{"compound": "Mg diffusion along the Σ11 (113)[1-10] symmetric tilt grain boundary in fcc Cu", "method": "r²SCAN", "remark": "this method missed its lab check", "Mg_Cu–V_Cu pair migration barrier along [1-10] [eV]": 0.94, "Mg_Cu–V_Cu pair migration barrier along [33-2] [eV]": 1.28}